DFT results

Crystal, System, Functional, Remark, Result
gaseous Zr(NiPr2)(OMe)3, -, PBE0-D3(BJ), -, "coordination bond length Zr-N, central atom to ligand 2.038 Å; shortest Zr-O bond length (center to ligand) 1.925 Å; longest Zr-O bond length, centre to ligand 1.936 Å; IAO charge on the central Zr 1.54 e; q(Zr) of the central atom from Bader analysis 2.58 e"
gaseous Zr(hmds)(OMe)3, hmds: bis(trimethylsilyl)amido, PBE0-D3(BJ), -, "coordination bond length Zr-N, central atom to ligand 2.081 Å; coordination bond length Zr-O, central atom to ligand 1.918 Å; IAO charge on the central Zr 1.57 e; q(Zr) of the central atom from Bader analysis 2.60 e"
second transition state in the aqueous cleavage of the Zr-N bond of ZrF3-NHZr(OH)3 (a cluster model of the oxidised surface of a nitride of Zr) by HCl, "3 further explicit waters, etchant at 1 mol/L, its parts already together, a path on which the metal first binds the new group; at this point: Zr-N breaks", B3LYP-D4/C-PCM, -, Zr–N(leaving group) distance 3.491 Å; modulus of the imaginary frequency ωi 66 cm^-1
gaseous Zr(NEt2)⁺, "triplet, rearranged, cation of: (diethylamido)zirconium", ωB97X-D3(BJ), -, Zr–N distance 1.918 Å
second transition state in the aqueous cleavage of the Zr-N bond of ZrF3-NHZr(OH)3 (a cluster model of the oxidised surface of a nitride of Zr) by HF, "3 further explicit waters, etchant at 1 mol/L, a path on which the metal first binds the new group; at this point: Zr-N breaks", B3LYP-D4/C-PCM, -, Zr–N(leaving group) distance 3.465 Å; modulus of the imaginary frequency ωi 61 cm^-1
Zr(OH)3-NHZr(OH)3 in an aqueous medium, "before any attack on the bond shown by the dash, its lowest tautomer has a proton moved", B3LYP-D4/C-PCM, -, Zr–N(leaving group) distance 2.279 Å
the gas-phase reaction Zr(N(CH3)2)4 + cyclo[CH2SiH2CH2SiH2] → Zr(CH2SiH2CH2SiH2N(CH3)2)(N(CH3)2)3, second reactant: a molecular model of a carbosilane ring of two Si; surface modeled: a low-k organosilicate, ωB97X-D3(BJ), "the new group bends back onto the metal, which a surface may not allow", separation in the product of the zirconium and nitrogen atoms whose bond was cleaved 2.60 Å; Zr–N Mayer bond order in the product (broken bond) 0.18; length of the new zirconium–carbon bond in the reaction product 2.29 Å; MBO of the newly formed Zr–C bond in the product 0.91; length of the new silicon–nitrogen bond in the reaction product 1.77 Å; MBO of the newly formed Si–N bond in the product 0.90
product complex of the gas-phase reaction Zr(N(CH3)2)4 + SiH3OH → Zr(N(CH3)2)3(OSiH3) + HN(CH3)2, "singlet; second reactant: a molecular model of a lone silanol, in its smallest model; surface modeled: silica", ωB97X-D3(BJ), -, Zr–N separation for the bond that undergoes scission in the reaction 2.51 Å; Zr-N MBO (bond broken on reaction) 0.27; H–O separation for the bond that undergoes scission in the reaction 2.91 Å; H-O MBO (bond broken on reaction) 0.00; r(Zr–O) for the bond made in the reaction 2.02 Å; Zr-O MBO (bond formed on reaction) 0.79
gaseous Zr(NH2)4, -, PBE0-D3(BJ), -, "coordination bond length Zr-N, central atom to ligand 2.047 Å; IAO charge on the central Zr 1.52 e; q(Zr) of the central atom from Bader analysis 2.49 e"
reactant complex of the gas-phase reaction Zr(N(CH3)2)4 + cyclo[OSiH2OSiH2] → Zr(OSiH2OSiH2N(CH3)2)(N(CH3)2)3, singlet; second reactant: a molecular model of a siloxane ring of two Si; surface modeled: silica, ωB97X-D3(BJ), -, Zr–N separation for the bond that undergoes scission in the reaction 2.22 Å; Zr-N MBO (bond broken on reaction) 0.49; Si–O separation for the bond that undergoes scission in the reaction 1.71 Å; Si-O MBO (bond broken on reaction) 0.98; r(Zr–O) for the bond made in the reaction 3.53 Å; Zr-O MBO (bond formed on reaction) 0.03
gaseous Zr(NH2)2⁻, "doublet, anion of: diamidozirconium", ωB97X-D3(BJ), -, distance from central Zr to ligand N 2.070 Å; θ(N–Zr–N) 136 °
gaseous Zr(NHMe)(OMe)3⁺, "doublet, cation of: trimethoxo(methylamido)zirconium", ωB97X-D3(BJ), -, Zr–N distance 2.287 Å; distance from central Zr to ligand O 1.893 Å; smallest N–Zr–O bond angle 102 °; max. bond angle N-Zr-O 105 °; smallest oxygen–zirconium–oxygen angle 114 °; maximum O-Zr-O angle 115 °
gaseous Zr(NEtMe)(OMe)3, -, PBE0-D3(BJ), -, "coordination bond length Zr-N, central atom to ligand 2.056 Å; coordination bond length Zr-O, central atom to ligand 1.932 Å; IAO charge on the central Zr 1.56 e; q(Zr) of the central atom from Bader analysis 2.58 e"
gaseous Zr(NMe2)2(OH)⁻, "singlet, anion of: bis(dimethylamido)(hydroxo)zirconium", ωB97X-D3(BJ), -, distance from central Zr to ligand N 2.075 Å; Zr–O distance 1.992 Å; θ(N–Zr–N) 119 °; angle N-Zr-O 119 °
gaseous Zr(NCO)4, -, PBE0-D3(BJ), -, "coordination bond length Zr-N, central atom to ligand 2.020 Å; IAO charge on the central Zr 1.62 e; q(Zr) of the central atom from Bader analysis 2.62 e"
the first transition state in the aqueous cleavage of the Zr-N bond of Zr(OH)3-NHZr(OH)3 (a cluster model of the oxidised surface of a nitride of Zr) by F⁻, "3 further explicit waters, etchant at 1 mol/L, a path on which the metal first binds the new group; at this point: Zr-F forms", B3LYP-D4/C-PCM, -, Zr–N(leaving group) distance 2.294 Å; modulus of the imaginary frequency ωi 108 cm^-1; d(Zr–F) of the forming bond 2.875 Å; angle between the incoming and leaving groups at the reaction center 89 °